At the DFT-LDA level, Be-doped rock-salt MgO (1 Be replacing Mg in 16 formula units) ((001) film clamped to the lattice of NbN, space group Cm, pseudocubic axes a ≤ b) (remark: the same calculation in r2SCAN+rVV10 missed its lab check; r2SCAN+rVV10 missed a lab check of how strain shifts anatase's soft mode) shows a soft-mode share of the ionic permittivity along c of 0.34.
At the r²SCAN+rVV10 level, Ga-doped anatase TiO2 with 1 Ga on the Ti sublattice and 1 H at interstitial sites per 16 f.u. (space group P1, fully optimized lattice, most stable atomic arrangement found, axes referred to ideal anatase with a ≤ b) (remark: this method missed its lab check) shows a soft-mode share of the ionic permittivity along c of 0.57.